Calculated properties

1. β-CsBiS₂: DFT (LDA) calculated widest DOS gap near the Fermi level EF 1.336 eV, calculated energy of the lowest unoccupied state relative to the highest occupied state 1.336 eV [observed: band gap = 1.43 eV (β, CsSbS2 type)]
2. LaRhNiGa₂ in P4/nmm, No. 129, (1 0 0) surface plane, 8.5 Å thin film: DFT-r2SCAN calculated bandgap 0.00 eV
3. Hf₂Ge in I4/mcm, No. 140, Mg(Hf), 1 out of 16: DFT-PBEsol N(E) within ~0.4 eV of EF 0.551 states/eV per atom
4. TaIr in Pmma, Cd substituting for Ir (site 2 of 2), 1 in 12: DFT-r2SCAN N(E) within ~0.4 eV of EF 0.722 states/eV per atom
5. Ag3Zn3In in P63/m, (0001) surface, 11.6 Å film: HSE12s calculated bandgap 0.00 eV
6. Cs2IrCl4Br2 in I4/mmm, (101) surface, 11.9 Å film: DFT-r2SCAN mean NN distance 2.655 angstrom, slab thickness between the outermost nuclei 9.091 angstrom, minimum atomic pair distance r_min 2.336 angstrom
7. FeCoPt in P6̄m2, No. 187: rev-vdW-DF2+SOC total magnetic moment per atom 1.60 μB/atom
8. alpha-tellurium(IV) oxide in P4₁2₁2, No. 92, Y(Te), 1 out of 8: DFT-r2SCAN substitution energy -6.06 eV
9. trigermanium tetranitride (Ge₃N₄) in P31c, No. 159, Re(Ge) (site 2 of 2), 1 out of 12: MACE-MPA-0 (machine-learned potential) substitution energy 2.76 eV
10. BaCaNi₄Ge₂ in P6̄m2, No. 187, (112̄0) surface plane, 8.1 Å thin film: DFT-r2SCAN surface energy 1.19 J/m²
11. Li4Ge2S3O3 in P1: DFT-HSE06 calculated bandgap 1.25 eV
12. CaMgMo₂O₈ in P422, No. 89: DFT (LDA) me* 1.71 m_e
13. Ti₅Rh₃ in Im3̄m, No. 229: r2SCAN+SOC N(E) within ~0.4 eV of EF 1.044 states/eV per atom
14. LaAuN in P4/nmm, No. 129, (1 0 0) surface plane, 5.5 Å thin film: DFT-HSE06 E_vac − EF 2.95 eV
15. ZrRuIrRh in Pmmm, No. 47: RPA@r2SCAN mixing energy relative to ZrRuIr₂ and ZrRuRh₂ in the P4/mmm structure 3.962 meV atom⁻¹
16. Ti₅Ru₈Al₃ in P2/m, No. 10, Ru(Al)⁰ (site 1 of 2), 32-atom host supercell: DFT-r2SCAN mean outward displacement of first-shell atoms from the defect site 0.004 angstrom, maximum displacement of a host atom from its unrelaxed position 0.037 angstrom
17. RhSbO₄ in I4₁md, No. 109, (1 1 0) surface plane, 11.6 Å thin film: DFT-PBEsol surface energy 1.40 J/m²
18. CrMn₂Ni₅ in I4/mmm, No. 139: DFT-PBEsol (remark: doubtful) volume per atom 10.9 Å³/atom
19. La₂AlSi in Amm2, No. 38, (0 1 0) surface plane, 4.5 Å thin film: DFT-r2SCAN mean NN distance 2.754 angstrom, slab thickness between the outermost nuclei 2.826 angstrom, minimum atomic pair distance r_min 2.525 angstrom
20. CaPdAlSi₂ in I4̄m2, No. 119, Vac(Pd)⁰, 45-atom host supercell: SCAN+rVV10 N(E) within ~0.4 eV of EF 0.208 states/eV per atom
21. Mg3ZnAl3Ge2 in P31m, neutral Mg interstitial, 27-atom cell, from the pure elements: DFT-HSE06 (remark: doubtful: it includes the strain energy of another functional's geometry) formation energy 3.23 eV
22. Sc₃Te in Cmcm, No. 63: DFT-r2SCAN θD from the mean sound velocity 332.7 K
23. Pd3AgCu2Au2In4 in P3m1: AM05 calculated bandgap 0.00 eV
24. Rh2Pt in P-3m1, neutral Pt-on-Rh antisite, 27-atom cell, Pt-rich: DFT-HSE06 (remark: doubtful: it includes the strain energy of another functional's geometry) formation energy -0.05 eV
25. Hf₃Zr₃AuSb₂ in P6̄2m, No. 189, (101̄0) surface plane, 6.7 Å thin film: EV93 N(E) within ~0.2 eV of EF 1.397 states/eV per atom
26. Ca3Mg3Ni4O12 in Cmmm: DFT-HSE06 largest on-site spin moment 0.845 μ_B
27. LaAg₂Zn₂ in I4/mmm, No. 139, (1 0 0) surface plane, 4.3 Å thin film: DFT-HSE06 (remark: doubtful: it includes the strain energy of another functional's geometry) surface energy 0.89 J/m²
28. PdNi₃In₆ in P3m1, No. 156: DFT-r2SCAN E_form -0.29 eV atom⁻¹
29. CsRbAg₆Te₄ in C2/m, No. 12: DFT-HSE06 volume per atom 39.8 Å³/atom
30. β-MoSi2 in P6222: DFT (LDA) 50th-percentile optical transition energy 2.887 eV
31. Rb2MnSe2 in Ibam, neutral Rb vacancy, 30-atom cell: HSEsol (remark: not the ground state) calculated widest DOS gap near the Fermi level EF 2.153 eV, calculated energy of the lowest unoccupied state relative to the highest occupied state 0.057 eV, cell spin magnetic moment 29 μ_B, largest on-site spin moment 4.504 μ_B
32. CeNi2P2 in I4/mmm, (100) surface, 3.9 Å film: PBEsol+SOC E_vac − EF 3.67 eV